Simulation summary

formula	space group	system	method	result
Cs2CuAsBr6	P4/mmm	-	PET-OMAD-S (machine-learned potential)	mean atomic volume 30 A^3/atom
Mn2Cu3	C2/m	+2% isotropic strain within the (001) plane	LDA	N(E) within ~0.2 eV of E_F 0.780 states/eV per atom; spin polarisation of the electronic states near the Fermi level -18.71 %; max. atomic spin moment m_s 3.030 μ_B